DFT results

We ran PET-OMAD-S (machine-learned potential) on the (100) surface plane of BaPd<sub>2</sub>InGe (space group P4/nmm) (film thickness 4.5 Å) and found that its surface energy γ is 0.71 J m⁻². We ran r2SCAN+SOC on an As atom occupying a Pt lattice site in PtCu<sub>3</sub> (space group Pm-3m) (site fraction 1/8) and found that its electronic density of states near the Fermi level (within about 0.4 eV) is 0.339 states/eV per atom. When V5Cr (space group Cmmm) is calculated with DFT (LDA), the electronic density of states near the Fermi level (within about 0.2 eV) is 1.422 states/eV per atom. We ran HSEsol on Y3Ir2RhZn3 (space group P-62m) and found that its electronic density of states near the Fermi level (within about 0.4 eV) is 0.389 states/eV per atom. We ran DFT-r2SCAN on the (100) surface plane of HfPd<sub>4</sub>In<sub>3</sub> (space group I4/mmm) (film thickness 11.6 Å) and found that its mean nearest-neighbor separation is 2.768 Å, its separation of the film's two opposite outermost atomic planes is 9.739 Å and its minimum distance between any two atoms is 2.669 Å. When neutral interstitial Ba in barium hexaboride (BaB<sub>6</sub>) (space group Pm-3m) (56-site supercell) is calculated with DFT-HSE06, the theoretical energy gap between occupied and unoccupied states is 0.000 eV. We ran DFT-r2SCAN on the (100) surface plane of SrPt<sub>2</sub>GaAl (space group I-4m2) (film thickness 4.2 Å) and found that its vacuum work function is 3.39 eV. When Y<sub>2</sub>Pd<sub>5</sub>Si<sub>2</sub> (space group P4/mmm) is calculated with MS-PBEl (remark: doubtful: it includes the strain energy of another functional's geometry), the enthalpy of formation is -0.97 eV/atom.